At the r²SCAN+rVV10 level, orthorhombic InGaN2(010) [wurtzite (10-10)] on monoclinic AlGa3N4(010) [wurtzite (11-20)] shows a work of separation of 1.99 J/m², a shortest distance across of 1.54 Å and an interface dipole of 0.145 eV.

According to r²SCAN+rVV10, rhombohedral Ba3V2O8(01-12) on cubic BeTe(110) has a work of separation of 1.08 J/m², a shortest distance across of 1.59 Å and an interface dipole of -2.67 eV.

According to r²SCAN+rVV10, Ta(110) on CaO(001) (rock salt structure) (remark: this method failed a lab check: a work of adhesion's change between two substrates) has a work of separation of 1.27 J/m², a work of adhesion (at most twice the metal's surface energy) of 1.27 J/m² and a contact angle of 124 degrees.

At the r²SCAN+rVV10 level, P6/mmm AlB2(10-12) on Pnma BiCuS2(001) (remark: this method failed a lab check: work of separation) shows a work of separation of 1.72 J/m².

At the r²SCAN+rVV10 level, cubic Na2S(110) on cubic Ge(110), fit 3 shows a work of separation of 0.839 J/m², a shortest distance across of 2.37 Å and an interface dipole of -1.97 eV.

According to r²SCAN+rVV10, orthorhombic LiC(101) on cubic BaO(100) has a work of separation of 0.895 J/m², a shortest distance across of 1.95 Å and an interface dipole of 1.03 eV.

At the r²SCAN+rVV10 level, I41/amd Sn(100) on P63/m Nb3S4(11-20) shows a work of separation of 0.920 J/m², a shortest distance across of 2.62 Å and a contact potential of -0.521 eV.

At the r²SCAN+rVV10 level, tetragonal MnPt(110) on orthorhombic Ba2ZnBi2(011) (remark: this method failed a lab check: work of separation) shows a work of separation of 1.79 J/m².